According to DFT-r2SCAN, NbYO₄ (I4₁/amd) has a rms displacement along one axis at 298 K (Y) of 0.075 Å, a rms displacement along one axis at 298 K (Nb) of 0.071 Å and a rms displacement along one axis at 298 K (O) of 0.107 Å.
According to DFT-r2SCAN, AlInZnSe₄ (I4̄) (remark: signs depend on the cell's orientation) has a second-harmonic coefficient (d14) of 27.2 pm/V and a second-harmonic coefficient (d31) of -4.63 pm/V.
At the HSE06 + SOC level, n-type carriers in Zn₃Te₂Se (Cc) shows a highest power factor over relaxation time (300 K) of 1.4 ×10¹⁰ W/(m K² s), a highest power factor over relaxation time (600 K) of 4.9 ×10¹⁰ W/(m K² s) and a highest power factor over relaxation time (900 K) of 17 ×10¹⁰ W/(m K² s).
According to r²SCAN+rVV10, Sn₃Ag₄Se₈ (R3̄m) has a highest phonon frequency of 237 cm-1, a mean phonon frequency of 117 cm-1, a Debye temperature of the mean phonon frequency of 225 K, a widest phonon gap of 0 cm-1, a zero point energy of 21.8 meV/atom and an isochoric specific heat at 298 K of 0.255 J/(g K).